DFT results

| formula | symmetry | system | functional | remark | result |
|---|---|---|---|---|---|
| a-InGaZnO (In:Ga:Zn = 10:1:1) | - | In atom (bonded to 6 O at 2.11 to 2.30 Å) (the lower in coupling of 2 such), defect-free, quenched sample 3 | DFT (r2SCAN) | such values missed their lab check, which had only other elements; a learned potential made the glass | indium-115 quadrupolar coupling C_Q 112 MHz; asymmetry parameter of the nuclear quadrupole interaction 0.04 |
| non-crystalline SiCN hydrogenated to 39 at.% H (cell formula Si36N22C28H54) | - | reaction Si-N + H2O → Si-OH + H-N of one molecule with one Si-N bond, at one 1.75 Å bond picked for a low transition state, with the attacked Si bonded to 1 H and 3 N, and the leaving N to 3 Si at angles of 113° and 122° to the bond, in the product | r²SCAN+rVV10 | the glass is a bond-switching model | r(Si_attacked–N_leaving) 3.20 Å; Si(attacked)–O(molecule) distance 1.63 Å; O(molecule)–H(transferred) distance 3.04 Å; distance of the transferred hydrogen atom from the leaving nitrogen atom 1.03 Å |
| single S atom on freestanding graphene with one C monovacancy | - | - | transition-state theory on r²SCAN+rVV10 | not checked against measurements; only between two bound sites, not for getting free; rough, by a factor of ten or more; no tunnelling | base-10 logarithm of the through-sheet barrier-crossing rate in s⁻¹ (from the landing position, 25 °C) -27.6; log10 of the prefactor for crossing the barrier through the sheet in s⁻¹ (from where it lands, 25 °C) 12.7; base-10 logarithm of the through-sheet barrier-crossing rate in s⁻¹ (from the landing position, 400 °C) -5.1; log10 of the prefactor for crossing the barrier through the sheet in s⁻¹ (from where it lands, 400 °C) 12.8 |
| an isolated pair of neutral Ar and Mo atoms | - | lowest electronic state found, the interaction energy over the bare nuclei's repulsion | scalar-relativistic r²SCAN | not checked against measurements | V(r)/[Z₁Z₂e²/(4πε₀r)] at a separation of 2 Å 0.000592; V(r)/[Z₁Z₂e²/(4πε₀r)] at a separation of 2.2 Å 0.000324; V(r)/[Z₁Z₂e²/(4πε₀r)] at a separation of 2.4 Å 0.000182; V(r)/[Z₁Z₂e²/(4πε₀r)] at a separation of 2.6 Å 0.000103; V(r)/[Z₁Z₂e²/(4πε₀r)] at a separation of 2.8 Å 5.9e-05; V(r)/[Z₁Z₂e²/(4πε₀r)] at a separation of 3 Å 3.29e-05 |
| α-cristobalite SiO2(101) with 4.9 single silanols per nm² | - | surface O atom (bonded to H and Si, and to Al of the adsorbate; donating an H bond to O; 0.1 Å below the adsorbate-free surface's top heavy atom) beside intact adsorbed Al(iBu)3, coverage 0.61 per nm² | PBEsol ΔSCF on r²SCAN+rVV10 geometries | its lab check passed, but had no case like this | BE(O 1s) relative to E_vac of the surface prior to adsorption (single-line experimental calibration) 539.04 eV; O 1s CLS relative to the substrate component 1.10 eV |
| single Ga atom on unsupported monolayer hexagonal BN with a one-ring, six-atom pore | - | where it lands | r²SCAN+rVV10 | this method missed its lab check | perpendicular distance from the mid-plane of the sheet 0.02 Å |
| F-covered monoclinic HfO2(-111), 18.3 F atoms/nm² | - | ligand transfer F* + Ga(CH3)3 → CH3* + GaF(CH3)2, which hands CH3 to a top Hf atom (originally bonded to 5 F and 3 O), 1.31 nm² cell | RPBE//r²SCAN+rVV10 | r2SCAN+rVV10 missed its lab check on barriers; a lower path may exist; the starting site has a lower form; the surface is metastable, as it has a lower form | E_a from the adsorbed state 0.90 eV; E_TS relative to the separated reactants 1.15 eV; reverse activation barrier relative to the adsorbed products 0.11 eV; overall activation barrier including product desorption (maximum energy increase from any state to a subsequent one) 1.15 eV |
| aqueous equilibrium [VO2(H2O)4]⁺ + Cl⁻ + H⁺ ⇌ [VOCl(OH)(H2O)3]⁺ + H2O | - | - | PBE0-D3(BJ)/SMD//B3LYP-D4 with no outer waters and a literature proton hydration energy | not checked against measurements, and ωB97M-V/SMD's mean absolute error on binding constants is 8.1 log units | decadic logarithm of K_eq at 25 °C 4.7 |
| the reaction cyclo[CCHCHCHCH]* → CHCHCHCHC* on Al/Rh-terminated RhAl(110) | - | - | harmonic transition-state theory on r²SCAN+rVV10//rev-vdW-DF2 | the same calculation in rev-vdW-DF2 missed its lab check on barriers; the saddle has no imaginary mode on a rigid slab | decadic logarithm of the forward rate coefficient in s⁻¹ at 200 °C 1.9; decadic logarithm of the forward rate coefficient in s⁻¹ at 300 °C 3.8; decadic logarithm of the forward rate coefficient in s⁻¹ at 400 °C 5.2; log10 of the reverse rate constant in s⁻¹ at 300 °C 7.1 |
| gas-phase reaction RuI3 + NH3 → RuI2(NH2) + HI | - | - | ωB97M(2)//PBE0-D3(BJ) | not checked against measurements | ΔH_298K for the reaction 76.0 kJ mol⁻¹ |
| H-terminated GaN(0001)-(2×2) with N adatoms | - | neutral C atom on N's site, 1.05 nm² cell | r²SCAN+rVV10 | includes a rearrangement of the surface; the polar slab has an unscreened field | mean length of the C atom's bonds to the host (in an adatom's place) 2.03 Å |
| zinc-blende InP | F-43m | vacancy of In, charge -2, spin 1/2, about C3v symmetry, nucleus: In with 4 P at 2.55 to 2.58 Å, 2.56 Å from the atom with the most spin, mean of 3 alike | PBEsol on HSE06 geometries | the isotropic part lacks core polarization | A_iso(¹¹⁵In) -64.4 MHz; ¹¹⁵In dipolar hyperfine coupling T (A∥ = A_iso + 2T) -1.44 MHz |